{"compound": "AlPtPr(100) slab", "space_group": "Pnma, no. 62", "system": "top layer Pr, then Al", "method": "r²SCAN", "outer atoms move out from slab middle (Pr) [Å]": -0.15}
{"compound": "U2SbN2(101) slab", "space_group": "I4/mmm, no. 139", "system": "top layer U, then N", "method": "r²SCAN", "outer atoms move out from slab middle (U) [Å]": -0.18}